| Formula | Symmetry | System | Theory | Electron affinity χ [eV] |
|---|---|---|---|---|
| BaCa₂Br₆ | P3̄1m | (112̄0) surface plane, 14.7 Å slab | hybrid DFT (HSE06) | 2.27 |